Simulation summary

## ordered Hf0.5Zr0.5O2 (space group Pc), complex of a Sc atom occupying a Hf lattice site and a Si atom occupying a Hf lattice site (Sc_Hf–Si_Hf), polar orthorhombic phase, Hf and Zr in alternate (001) planes, charge 0, spin 1/2, about C1 symmetry, nucleus: Zr with 7 O at 2.04 to 2.34 Å, 3.53 Å from the atom with the most spin
HSE06 results
remark: a lower, rearranged state exists; the isotropic part is numerically unsure by about 3 MHz; the isotropic part lacks core polarization
A(⁹¹Zr) principal value (smallest in magnitude): 2.94 MHz
intermediate-magnitude principal value of the ⁹¹Zr hyperfine tensor: 3.32 MHz
A(⁹¹Zr) principal value (largest in magnitude): 3.66 MHz